Simulation summary

compound	space group	system	functional	lattice thermal conductivity along c at 300 K by the Boltzmann equation in HSE06 [W/(m K)]	lab value
Bi2MgO6	P42/mnm	temperature: 300	HSE06	15.09	-
LaSbO₄	Pbcn	temperature: 300	HSE06	4.25	-
Cu₂SiO₃	Cmc2₁	temperature: 300	HSE06	3.29	-
La4O4Se2S	Amm2	temperature: 300	HSE06	2.03	-
scandium gallium oxide Sc₃GaO₆	R-3	temperature: 300	HSE06	11.68	-
InAsO3	R3m	temperature: 300	HSE06	5.85	-
AgMgInSe3	C222	temperature: 300	HSE06	1.72	-
Ag₂CdSnSe₃S	Pc	temperature: 300	HSE06	1.11	-
chalcopyrite CuInTe₂	-	temperature: 300	HSE06	6.99	thermal conductivity = 4.9 W/(m K) (chalcopyrite, 300 K)
YAlTeO₆	P312	temperature: 300	HSE06	10.57	-
LaI₂Br	Cmcm	temperature: 300	HSE06+D3	2.75	-
Al₆C₃N₂	R-3m	temperature: 300	HSE06	23.02	-
Sr₂OTe	P4/nmm	temperature: 300	HSE06	2.72	-
ordered Sr₀.₂₅Ca₀.₇₅O	Pm-3m	temperature: 300	HSE06	10.50	-
potassium platinum tin selenide K₂Pt₃SnSe₆	P-3m1	temperature: 300	HSE06	0.38	-
AgCuCdSiSe₄	I-4	temperature: 300	HSE06	1.32	-
Cu₃PSe₄	I-42m	temperature: 300	HSE06	2.56	-
Ca(N3)2	Fddd	temperature: 300	HSE06	1.46	-
zinc beryllium telluride ZnBe₂Te₃	Imm2	temperature: 300	HSE06	20.28	-
calcium molybdenum nitride Ca₃MoN₄	Pmn2₁	temperature: 300	HSE06	12.45	-
bismuth rhodium telluride BiRhTe	P2₁3	temperature: 300	HSE06	11.74	-
AgCuHgSiS₄	I-4	temperature: 300	HSE06	0.82	-